Calculated properties

At the r²SCAN level, the lithium zinc silicide Li$_3$ZnSi [R3m, #160] shows a mean atomic volume of 14 Å3/atom.